Simulation summary

According to RPA@r²SCAN, Nb6IrPt [Pm-3] has an enthalpy of mixing ΔH_mix from the Pm-3n end members Nb3Pt and Nb3Ir of 0.320 meV/atom.